DFT results

LaFe4Sn6 [I-42m] | r²SCAN | shear modulus 24.6 GPa | Young's modulus 66.7 GPa | Poisson ratio 0.35 | density 7.67 g/cm³ | hydrostatic bulk modulus 75.3 GPa | universal anisotropy index 5.3
cubic MgCoNiSn [F-43m, cubic] | r²SCAN | shear modulus 71.4 GPa | Young's modulus 178 GPa | Poisson ratio 0.25 | density 7.51 g/cm³ | hydrostatic bulk modulus 119 GPa | universal anisotropy index 0.72